Calculated properties

## Y10B14O3 (P-3m1)
r²SCAN results
bulk modulus K: 164 GPa

## Mo(N3)3 (Pm-3m, #221)
GGA-PBEsol results
bulk modulus K: 68 GPa